Simulation summary

At the harmonic transition-state theory on rev-vdW-DF2 level, the reaction Ni(Me-amd)* → Ni* + Me-amd* on Al-terminated Ni2Al3(10-11) (Me-amd: N,N'-dimethylacetamidinate) (remark: this method missed its lab check on barriers) shows a log10 of the forward rate constant in s⁻¹ at 200 °C of 6.4, a log10 of the forward rate constant in s⁻¹ at 300 °C of 7.4, a log10 of the forward rate constant in s⁻¹ at 400 °C of 8.2 and a lg(k_rev/s⁻¹) at 300 °C, site-normalised, unit coverages of 5.2.

At the r2SCAN meta-GGA level, a defect pair of an Al-for-Ga substitution and a Ga monovacancy (Al_Ga–V_Ga) in indium gallium zinc oxide (InGaZnO4) in P2/m, no. 10 (Ga and Zn arranged in rows, defect of C1 symmetry in the -3 charge state) shows an average distance between the defect Al atom and 2 neighboring O atoms of 1.777 angstrom and a total spin magnetic moment of 0 μB.

According to HSE06 hybrid DFT, a defect pair of a W-for-Hf substitution and a Hf monovacancy (W_Hf–V_Hf) in m-hafnium(IV) oxide (charge -3, spin 1/2, about C1 symmetry, nucleus: O with 1 W at 1.85 Å and 1 Hf at 2.01 Å, 1.85 Å from the atom with the most spin) (remark: the sign means little, as η is near 1) has a ¹⁷O quadrupole coupling constant of 2.80 MHz and a η_EFG of 0.95.

According to r²SCAN+rVV10, a shorted capacitor of wurtzite Al0.67Sc0.33N (0001) on Al(111) and under Ru(0001) (8 cation planes thick, ordered alloy with zigzag chains of the rarer cation, fcc Al and hcp Ru strained to fit the film, abrupt single-domain model, at the top electrode) (remark: this method missed its lab check; an electrode reconstructed; includes any change in the interface's bonding) has a ΔΦ_B for electrons (P away from electrode − P toward electrode) of -0.51 eV and an effective electrode screening length (λ_eff) of -0.021 angstrom.